Simulation summary

PBEsol run on AgGaSeTe (P4mm) finished: mean Fermi velocity = 5.572 10⁵ m/s
PBEsol run on FeCoPdNi (Pmmm), +3% biaxial strain in the (100) plane, other dimensions held (remark: doubtful) finished: mean Fermi velocity = 3.453 10⁵ m/s
LDA run on hexagonal WN (P-6m2), (0001) plane strained biaxially by +1% finished: mean Fermi velocity = 7.197 10⁵ m/s, energy relative to the unstrained cell = 4.297 meV/atom, mean in-plane stress, positive in tension = 6.806 GPa
LDA run on L12 ScAl3 (remark: doubtful) finished: mean Fermi velocity = 7.643 10⁵ m/s
r2SCAN run on face-centered cubic Cd (remark: doubtful) finished: mean Fermi velocity = 14.95 10⁵ m/s
WC run on Ag (Fm-3m) finished: mean Fermi velocity = 14.47 10⁵ m/s, Drude plasma energy (mean over directions) = 9.291 eV, resistivity times mean free path, ρλ (mean over directions) = 8.390 10⁻¹⁶ Ω m² [expt.: plasma energy 9.2 eV (Drude fit with constant interband permittivity)]
r2SCAN run on TaGe2 (I4/mmm), at 9 GPa (remark: doubtful) finished: mean Fermi velocity = 7.558 10⁵ m/s
PBEsol run on rock-salt CdSe finished: mean Fermi velocity = 4.428 10⁵ m/s
revPBE run on Ag3Pt (Pm-3m) finished: mean Fermi velocity = 8.600 10⁵ m/s
r2SCAN+D3(BJ) run on As (Pm-3m) finished: mean Fermi velocity = 17.39 10⁵ m/s
TPSS run on rock-salt AgF, under uniaxial strain of +2.4% in the [001] direction finished: mean Fermi velocity = 2.344 10⁵ m/s
LDA run on TiO (P42/mmc), at p = 10 GPa finished: mean Fermi velocity = 2.140 10⁵ m/s
PBE run on PbSiGe2 (P3m1), [11-20], [1-100] shear strain component = +3.6% finished: mean Fermi velocity = 3.736 10⁵ m/s, energy relative to the unstrained cell = 3.014 meV/atom, shear stress = 0.992 GPa
PBEsol run on AuAl3 (Fm-3m) finished: mean Fermi velocity = 10.03 10⁵ m/s
r2SCAN+rVV10 run on ordered Nb0.5Ta0.5Co (P4/mmm) finished: mean Fermi velocity = 4.904 10⁵ m/s, largest spin moment on one atom = 1.672 μB
r2SCAN run on AuGaSe2 (P3m1) (remark: doubtful) finished: mean Fermi velocity = 3.500 10⁵ m/s
LDA run on MnCoPdNi (Pmmm), (001) plane strained biaxially by +0.5% (remark: doubtful) finished: mean Fermi velocity = 2.220 10⁵ m/s
PBEsol run on MnNi2Co (P3m1) finished: mean Fermi velocity = 2.413 10⁵ m/s, spin polarisation near the Fermi level = -12.81 %, largest spin moment on one atom = 1.059 μB
PBEsol run on Heusler Ni2VSn (Fm-3m) finished: mean Fermi velocity = 2.262 10⁵ m/s
LDA run on Mn2FeCo (Pmmm), (001) plane strained biaxially by +1% finished: mean Fermi velocity = 2.170 10⁵ m/s, spin polarisation near the Fermi level = 31.15 %, largest spin moment on one atom = 2.180 μB, energy relative to the unstrained cell = 2.852 meV/atom, mean in-plane stress, positive in tension = 4.427 GPa
LDA run on B2 CoAl (Pm-3m) (remark: doubtful) finished: mean Fermi velocity = 3.082 10⁵ m/s
r2SCAN+rVV10 run on EuMnO2 (R-3m) (remark: not the ground state) finished: mean Fermi velocity = 1.500 10⁵ m/s, largest spin moment on one atom = 6.460 μB
rev-vdW-DF2 run on MnZnPBr (R3m) finished: mean Fermi velocity = 2.652 10⁵ m/s, largest spin moment on one atom = 4.230 μB
LDA run on HfZrN2 (P-6m2) (remark: doubtful) finished: mean Fermi velocity = 4.792 10⁵ m/s